{"compound": "BaSrGa4O8", "space_group": "P-31m", "method": "HSE06+BSE", "refractive index at 589 nm including excitonic effects": 1.923}
{"compound": "NaLiAl2Te4", "space_group": "I-4", "method": "HSE06+BSE", "refractive index at 589 nm including excitonic effects": 2.777}
{"compound": "BeTe", "space_group": "P-3m1", "method": "HSE06+BSE", "refractive index at 589 nm including excitonic effects": 2.858, "experiment": "BeTe (F-43m): refractive index 2.65 (at 589 nm)"}
{"compound": "InAsO4", "space_group": "I4_1/a", "method": "G0W0+BSE", "refractive index at 589 nm including excitonic effects": 2.015}
{"compound": "Lu2O3", "space_group": "R-3", "method": "HSE06+BSE", "refractive index at 589 nm including excitonic effects": 2.041, "experiment": "Lu2O3 (Ia-3): refractive index 1.9349 (at 589 nm)"}
{"compound": "cubic BaZrO3", "space_group": "Pm-3m", "method": "HSE06+BSE", "refractive index at 589 nm including excitonic effects": 2.259}
{"compound": "Zn4TaPN6", "space_group": "Cm", "method": "HSE06+BSE", "refractive index at 589 nm including excitonic effects": 2.512}
{"compound": "wurtzite SiC", "system": "+2.4% biaxial strain in the (11-20) plane, other dimensions held", "method": "HSE06+BSE", "refractive index at 589 nm including excitonic effects": 2.748, "experiment": "unstrained SiC (2H, P63mc): refractive index 2.6686 (at 500 nm)"}
{"compound": "ZnGa2GeN4", "space_group": "I-42m", "method": "G0W0+BSE", "refractive index at 589 nm including excitonic effects": 2.377}
{"compound": "RbNaMgO2", "space_group": "C2/c", "method": "HSE06+BSE", "refractive index at 589 nm including excitonic effects": 1.873}
{"compound": "Mg3ZnGe4O12", "space_group": "C2", "method": "G0W0+BSE", "refractive index at 589 nm including excitonic effects": 1.797}
{"compound": "CaTl2Br4", "space_group": "C2/m", "method": "HSE06+BSE", "refractive index at 589 nm including excitonic effects": 2.307}